DFT results

- ruthenium iridium tungsten oxide RuIrW2O10 (Cm, #8): PBE mean interatomic distance between iridium and its 6 nearest neighbouring atoms 1.989 Å, mean interatomic distance between ruthenium and its 6 nearest neighbouring atoms 1.975 Å